DFT results

Compound & Space group & System & Theory & Remark & Result \\
\hline
CH$_{2}$CH(C)O* on Mo(321) & - & - & rev-vdW-DF2 & this method missed its lab check & formation energy relative to CH$_{4}$(g), H$_{2}$O(g) and H$_{2}$(g) 1.49 eV \\
gaseous MoO2H & - & name: hydridodioxomolybdenum & ωB97M-V//ωB97X-D3(BJ) & - & weight of Mo-centered 4d orbitals in the vertical-ionization hole orbital 60 %; weight of O-centered 2p orbitals in the vertical-ionization hole orbital 22 %; weight of Mo-centered 5s orbitals in the vertical-ionization hole orbital 12 %; fraction of the vertically ionized orbital outside the occupied free-atom shells 6 %; √⟨r²⟩ of the orbital emptied upon vertical ionization 1.4 Å \\
near-surface diffusion of O away from the bulk in Al/Sc-terminated Al$_{3}$Sc(111) & - & initial state: most stable site 2.15–4.3 Å deep, final state: most stable subsurface site down to 2.15 Å, moving atom: the most weakly adsorbed of 9 O per cell (10.3 nm⁻²), others remain adsorbed & RPBE + harmonic transition-state theory on rescaled rev-vdW-DF2 geometries and vibrations & not checked against measurements; the layer reconstructs the surface, and other reconstructions may be lower; a lower minimum on the inner side makes the barrier from there higher & log10 k (k in s⁻¹) at 200 °C 9.1; log10 k (k in s⁻¹) at 300 °C 9.8; log10 k (k in s⁻¹) at 400 °C 10.3 \\
O$_{3}$(ads) → O$_{2}$(ads) + O(ads) on Ru(0001) at an O precoverage of 9.8 nm⁻² & - & surface cell area 1.02 nm² & rev-vdW-DF2 & this method missed its lab check on clean surfaces' barriers; an adsorbed state may be short-lived; it may split as it lands; no saddle was found on the path & energy of the highest point on the proposed path relative to the adsorbed reactant 0.00 eV \\
gaseous GeOBr2 & - & name: dibromooxogermanium & ωB97X-D3(BJ) & - & Ge–O interatomic distance 1.622 Å; distance between the central Ge atom and a coordinating Br atom 2.250 Å; Br–Ge–Br angle 108 degrees; Br–Ge–O interatomic angle 126 degrees \\
alpha-quartz SiO2 & P3221 & Zr on Si's site next to a vacancy of Si, charge -1, spin 1/2, about C1 symmetry, nucleus: O with 1 Si at 1.59 Å and 1 Zr at 2.10 Å, part of the defect, 2.66 Å from the atom with the most spin & HSE06 hybrid DFT & - & smallest-magnitude principal value of the ¹⁷O hyperfine tensor -2.07 MHz; principal component of A(¹⁷O) with the second-largest magnitude -2.30 MHz; oxygen-17 hyperfine interaction tensor eigenvalue farthest from zero -15.8 MHz; core-polarization contribution to the ¹⁷O isotropic hyperfine coupling constant 3.50 MHz \\
an O vacancy in amorphous InGaZnO4 of low density (5.53 g/cm³) & - & mean over samples & HSE06 + transition-state theory with r2SCAN prefactors & a learned potential made the glass; not checked against measurements & log D (base 10, D in cm²/s) for the +2 charge state at 100 °C -20.5; log D (base 10, D in cm²/s) for the +2 charge state at 200 °C -16.5; log D (base 10, D in cm²/s) for the +2 charge state at 300 °C -13.9; log D (base 10, D in cm²/s) for the +2 charge state at 400 °C -12.1 \\
two-atom system of uncharged Si and Cd in free space & - & lowest state found, referenced to the free atoms & scalar-relativistic r2SCAN & not checked against measurements & interaction potential at an internuclear distance of 1.8 Å 2.980 eV; interaction potential at an internuclear distance of 2 Å 0.523 eV; interaction potential at an internuclear distance of 2.2 Å -0.544 eV; interaction potential at an internuclear distance of 2.4 Å -0.910 eV \\